Calculated properties

NTi (Fm-3m, cubic), ordered alloy with Nb on 1 of 8 Ti sites, neutral Ti7NbN8 cell of symmetry Fm-3m, in tension along [100], other stresses relaxed / PBEsol / true tensile stress (at 1% tensile strain) 5.67 GPa / true tensile stress (at 2.5% tensile strain) 13.2 GPa / true tensile stress (at 5% tensile strain) 23.0 GPa / true tensile stress (at 7.5% tensile strain) 29.9 GPa / true tensile stress (at 10% tensile strain) 33.9 GPa / true tensile stress (at 12.5% tensile strain) 35.3 GPa
gaseous ZnH(OiPr), name: hydrido(isopropoxo)zinc / binary-encounter-Bethe (BEB) theory on G0W0 levels//ωB97X-D3(BJ) (remark: not checked against measurements) / electron energy at the peak of the ionization cross section 83 eV
otherwise clean Si0.5Ge0.5(001)-2×1 with its in-plane lattice constant fixed to that of Si (strain −2.0%), reaction SnH2* → SnH* + H* (decomposition of an adsorbed fragment; the group's H moves to a surface Ge atom that is bonded to its site) bridging neighbouring atoms of two dimers in one row (Si and Si), surface supercell of 2.36 nm² / transition-state theory on HSE06-D3(BJ)//r2SCAN+rVV10 (remark: r2SCAN+rVV10 missed its lab check on barriers; a state with two lone dangling bonds may have a lower, spin-polarized form; one random arrangement of the alloy) / log10 of the rate constant of crossing the barrier in s⁻¹ (400 °C) 8.2 / log10 of the rate constant of crossing the barrier in s⁻¹ (600 °C) 9.2 / log10 of the rate constant of crossing the barrier in s⁻¹ (800 °C) 9.9 / log10 of the rate constant of crossing the barrier in s⁻¹ (1000 °C) 10.3
heavily doped InSb (F-43m) with 6.25% substitution of Sb by S ([S] = 9.0×10²⁰ cm⁻³), periodically repeated neutral impurity, at the pure host's r2SCAN+rVV10 lattice constants, SOC not included / TASK on r2SCAN geometries (remark: the same calculation in HSE06 missed its lab check; the mass is rough, as the band is strongly mixed; the sampled k-points may miss some valleys) / optical effective mass of the electrons 0.235 m_e / unscreened plasma energy 2.30 eV
macedonite (O3PbTi), substitutional Pd impurity at the Ti site / HSE06 (remark: this charge state isn't settled) / distance from the Pd atom to its nearest neighbour, O (charge +1) 1.89 Å / displacement of the Pd atom from the lattice site (charge +1) 0.43 Å
inward diffusion of H at the Mo(111) surface, the most weakly bound atom of an adsorbed layer of 9.7 H atoms/nm² (5 per cell), with the others left on the surface, from its most stable site up to 2.15 Å deep to that 2.15 to 4.3 Å deep, no tunneling / RPBE + harmonic transition-state theory on rescaled rev-vdW-DF2 geometries and vibrations (remark: not checked against measurements) / log10 of the rate constant in s⁻¹ (200 °C) 11.5 / log10 of the rate constant in s⁻¹ (300 °C) 11.8 / log10 of the rate constant in s⁻¹ (400 °C) 12.0
bare InP(110) slab, etch step HCl(g) → Cl (on 1 In) + H (on 1 P) (HCl splitting its H-Cl bond, starting over In and P), in-plane cell area of 1.47 nm² / r2SCAN+rVV10 (remark: not checked against measurements) / adsorption energy before reaction (negative if bound) -0.37 eV / reaction energy (from the separated reactants to the product) -1.37 eV / energy of the same dissociation (from the separated reactants to its lowest product found, which may be bonded otherwise than in the equation) -1.52 eV
GaN, substitutional Mg impurity at the Ga site complexed with a substitutional Ge impurity at the Ga site, charge 0, C1 symmetry, local vibrational mode: the 4th highest of 4, in a phonon gap / r²SCAN (remark: its lab check passed, but had no case like this) / isotope shift of the harmonic wavenumber (²⁶Mg in place of ²⁴Mg at the defect's Mg) -5.2 cm-1
Pt_4 cluster supported on a MoSe2 monolayer, no reaction with the surface / rev-vdW-DF2 (remark: the same calculation in r2SCAN+rVV10 missed its lab check) / energy of the heaped or upright form less the flat-lying form -1.29 eV
Ti substituting for Si at the Σ5 (210)[001] symmetric tilt grain boundary in fluorite NiSi2, substituting on the most open Si site, one solute atom per 1.30 nm² / r²SCAN (remark: not checked against measurements) / segregation energy from a substitutional site in bulk NiSi2 (negative if bound) -0.22 eV
OH/H-terminated AlN(10-10) (one OH on each surface Al, one H on each surface N), band of the rock of CH3 bonded to Si (mixed with the antisymmetric Si-C stretch of CH3 bonded to Si; the lower in wavenumber of 2 such; 2 modes per cell) at the reacting site after the step O-H* + SiMe3(NMe2) → O-SiMe3* + HNMe2, simulation cell of 0.9 nm² / r2SCAN+rVV10 (remark: the product may have lower forms) / share of the named motion in the band 62 %
OH-terminated α-cristobalite SiO2(101) with 4.9 single Si-OH groups per nm², band of the bend of OH bonded to Al and Si (one mode per cell) at the reacting site before the step Al-O-H* + Hf(NMe2)4 → Al-O-Hf(NMe2)3* + HNMe2 (earlier: AlMe3 monomer binds at O-H and loses Me as CH4, then H2O replaces the grafted group's Me with OH, releasing CH4 (twice)), simulation cell of 1.6 nm² / PBEsol (remark: not checked against measurements; rough, from few k-points) / infrared intensity (per cell, summed over both in-plane directions) 97 km/mol
tetragonal PbTiO3(001) thin film (space group P4mm) with iron (001) top and bottom electrodes shorted together, 17 cation-containing layers, PbO facing the electrodes, body-centred cubic Fe strained into registry with the film, atomically abrupt, monodomain / PBEsol with a finer k-mesh on r2SCAN+rVV10 geometries (remark: the same calculation in r2SCAN+rVV10 missed its lab check; carriers spilled into the film in r2SCAN+rVV10, so barriers and fields reflect a pinned band edge, not the interface; electrons in the film probably pin an interface's barrier; includes any change in the interface's bonding) / change in the electron barrier on polarization switching (pointing away from the electrode minus toward it) 0.57 eV
gaseous RhCl4, name: rhodium tetrachloride / binary-encounter-Bethe (BEB) theory on G0W0 levels//ωB97X-D3(BJ) (remark: not checked against measurements) / peak total electron-impact ionization cross section 18.8 Å² / electron energy at the peak of the ionization cross section 72 eV
isolated Sr atom on defective free-standing ML InSe (one V_Se, upper face) / r2SCAN+rVV10 (remark: not checked against measurements; leaving the opening costs more; a lower state that displaces an atom of the sheet isn't counted) / barrier to pass through the sheet from its deepest site 1.40 eV
Al2O3 (amorphous, 7.2 surface OH per nm²), O atom (bonded to C and Hf, and to Al of the surface) of intact adsorbed Hf(MeCp)2Me(OMe), surface coverage 0.45 nm⁻² / r2SCAN ΔSCF on r2SCAN+rVV10 geometries (remark: not checked against measurements; one small patch, and a learned potential made the glass; the surface is metastable, as it has a lower form; a bond of the surface opens) / core-level O 1s binding-energy shift (relative to O bonded to C and Hf in gaseous Hf(MeCp)2Me(OMe)) 0.30 eV / initial-state part of the O 1s shift (relative to O bonded to C and Hf in gaseous Hf(MeCp)2Me(OMe)) 0.66 eV / final-state (screening) part of the O 1s shift (relative to O bonded to C and Hf in gaseous Hf(MeCp)2Me(OMe)) -0.36 eV
a-InGaZnO4 (low density, 5.53 g/cc), O vacancy holding one H (charge 0; with one electron trapped on metals) / LAK on r2SCAN geometries (remark: not checked against measurements; a learned potential made the glass; such forms are almost never the stable ones; most sites may ionize in a larger cell; some sites aren't minima in HSE06) / standard deviation of the whole ESR pattern from In, Ga and H hyperfine splittings (mean over 26 sites) 428.8 mT / standard deviation of the whole ESR pattern from In, Ga and H hyperfine splittings (lowest of 26 sites) 57.4 mT / standard deviation of the whole ESR pattern from In, Ga and H hyperfine splittings (highest of 26 sites) 934.0 mT / scatter (1σ) of the standard deviation of the whole ESR pattern from In, Ga and H hyperfine splittings (over 26 sites) 231.3 mT
reaction Ir(hfac)(CO)2* → Ir(hfac)(CO)* + CO* on Ir(111) precovered with 5.6 CO per nm², 1.61 nm² cell, hfac: hexafluoroacetylacetonate / r2SCAN+rVV10//rev-vdW-DF2 (remark: the same calculation in rev-vdW-DF2 missed its lab check on clean surfaces' barriers) / activation barrier from the adsorbed reactant 0.15 eV / energy of the transition state relative to the gas-phase reactant -2.25 eV / energy of the transition state less that on the clean surface, both relative to the gas 1.08 eV
the reaction AlH(CH3)2* → Al(CH3)2* + H* on Al/Rh-terminated RhAl(110) precovered with 5.9 Cl per nm², 1.01 nm² cell / harmonic transition-state theory on RPBE//rev-vdW-DF2 (remark: the layer rearranges into a higher form than its reference, and a lower one may exist) / log10 of the backward rate constant in s⁻¹ (300 °C, per site at unit coverages) 12.4 / log10 of the reaction probability per collision from the gas (300 °C, if the layer doesn't block it) 0.0
Ga-Zn-O in the amorphous phase (Ga:Zn at. ratio 5:1), O atom (bonded to 2 Ga and 1 Zn; 3.89 Å from the defect) at interstitial H (charge -1; as H on metal; nearest metals Ga at 1.6 Å, Ga at 2.1 Å, Ga at 2.5 Å, Ga at 3.0 Å and Ga at 3.7 Å) / r²SCAN (remark: not checked against measurements; a learned potential made the glass; usually not the lowest form at this charge; includes a lasting rearrangement of the glass; without the cell's charged background, about 0.2 eV higher per unit of positive charge; with the core hole its sign may differ) / initial-state O 1s binding-energy shift (relative to its element's mean in the defect-free film) -0.43 eV / initial-state O 1s binding-energy shift (relative to the same atom without the defect) -0.42 eV
the aqueous conversion of [Co(C2H7O7P2)(H2O)4]²⁺ (octahedral, singlet, ligand bound by 2 phosphoryl O, protonated at alcohol O and phosphoryl O ×3) to [Co(C2H7O7P2)(H2O)5]²⁺ (octahedral, singlet, ligand bound by 1 phosphoryl O, protonated at alcohol O and phosphoryl O ×3), balanced by liquid water; ligand, in any protonation state: 1-hydroxyethane-1,1-diphosphonate / ωB97M-V/SMD//B3LYP-D4 with 12 explicit outer waters and a learned potential's vibrations (remark: not checked against measurements; unsure by about 10 kJ/mol; a species may have a lower form) / standard Gibbs energy change at 25 °C 11.0 kJ/mol
4H-CSi, substitutional Cl impurity at the C site complexed with a substitutional B impurity at the C site, 4H polytype, charge 0, on the C site with 4 Si at 1.88 to 1.90 Å and the C site with 4 Si at 1.89 Å, atom: Cl with 4 Si at 2.22 to 2.60 Å, part of the defect / r2SCAN ΔSCF (remark: such values missed their lab check, which had only other elements) / core-level Cl 2p binding-energy shift (relative to Cl on C's site at charge +3) -1.65 eV / initial-state part of the Cl 2p shift (relative to Cl on C's site at charge +3) -1.66 eV / final-state (screening) part of the Cl 2p shift (relative to Cl on C's site at charge +3) 0.01 eV
monoclinic HfO2 (P21/c, monoclinic), substitutional Y impurity at the Hf site complexed with a substitutional N impurity at the O site, charge -1, spin 1/2, on the O site with 4 Hf at a mean 2.20 Å, about C1 symmetry, nucleus: Hf with 6 O at 2.04 to 2.30 Å and 1 N at 2.15 Å, 2.15 Å from the atom with the most spin / PBEsol on HSE06 geometries (remark: this charge is never the stable one) / net spin on the atom (in its Voronoi cell) -0.003 electrons
MgF2(110), ligand transfer F* + SOCl2 → Cl* + SOFCl, which hands Cl to a top Mg atom (originally bonded to 5 F), cell area 1.58 nm² / HSE06-D3(BJ)//r2SCAN+rVV10 (remark: not checked against measurements) / adsorption energy before reaction (negative if bound) -1.11 eV / reaction energy (from the separated reactants to the adsorbed products, before desorption) 0.00 eV / reaction energy (from the separated reactants to the separated products, in the surface's lowest form found) 0.70 eV
polar o-ZrO2 with 6.25% of the cations replaced by La and 1.56% of the O sites left vacant as compensation, epitaxially strained to the (111) plane of the polar phase at +2% biaxial strain, in its own lowest-energy orientation, single Zr30La2O63 SQS / r2SCAN+rVV10 (remark: not checked against measurements) / energy relative to the polar Pca21 film 0.0 meV per formula unit
Ni_i in amorphous GeO2, E_F = (E_VBM + E_CBM)/2 / r²SCAN (remark: not checked against measurements; a learned potential made the glass) / most stable charge state 2 e
thermal ALD of TiSi2 on Si-terminated C49-TiSi2(021) (axes a < c < b) from Ti(N(CH3)2)4, then SiH4, then H2, doses: 10 Pa for 2 s then 100 Pa for 10 s then 100 Pa for 10 s, with 5 s purges / a mean-field microkinetic model on optB88-vdW//rev-vdW-DF2 (worse than guessing on published processes) (remark: this model missed its lab check; the model has no sink for the precursor's carbon, so any that stays limits growth; no growth of TiSi2, with solid SiC favoured; that may be false, as this functional puts deposition too far uphill) / net Si growth per cycle (400 °C) 0.010 atoms/nm² / net Ti growth per cycle (400 °C) 0.0051 atoms/nm²
short-circuited Mo(110)/wurtzite Al0.67Sc0.33N(0001)/Mo(110) capacitor, 8 cation planes thick, ordered alloy with zigzag chains of the rarer cation, bcc Mo strained to fit the film, abrupt single-domain model, with 1/3 N removed for each outermost cation at its top interface, polarized toward the top interface / r2SCAN+rVV10 (remark: not checked against measurements; includes any change in the interface's reconstruction) / energy change from the stoichiometric interface (relative to N2 at 0 K, uncorrected) 3.09 eV per N removed
HfO4Zr (Pc, monoclinic), substitutional Y impurity at the Zr site complexed with a substitutional N impurity at the O site, polar orthorhombic phase, Hf and Zr in alternate (001) planes, charge +1, spin 1/2, on the O site with 2 Hf and 1 Zr at a mean 2.11 Å, about C1 symmetry, nucleus: N with 1 O at 1.36 Å, 2 Hf at 2.16 to 2.23 Å and 1 Y at 2.62 Å, part of the defect and with the most spin / r2SCAN on HSE06 geometries / quadrupole coupling eQVzz/h of ¹⁴N -6.87 MHz / net spin on the atom (in its Voronoi cell) 0.658 electrons
H-decorated C_Si near the interface of SiO2 on 4H-SiC(11-20), interface 1, 6.8 Å inside the 4H-SiC / HSE06 (remark: one site in one model) / net spin moment (charge state -1) 0.00 μB
cubic O3Y2 (Ia-3, cubic), substitutional F impurity at the O site, spin magnetic moments of 0 and 1 μB in charge states +1 and 0, respectively / r²SCAN (remark: the host also self-traps holes; such energies were too low in their lab check) / vertical emission energy if radiative (hole capture at charge 0) 2.98 eV
hydroxylated monoclinic ZrO2(-111), with 4.5 bridging OH per nm², F atom (bonded to C; one of 2 alike) of intact adsorbed CHF3, coverage 0.75 per nm² / HSE06 ΔSCF on r2SCAN+rVV10 geometries (remark: its lab check passed, but had no case like this) / core-level F 1s binding energy (from the vacuum level of the adsorbate-free surface, calibrated to one measured line) 693.72 eV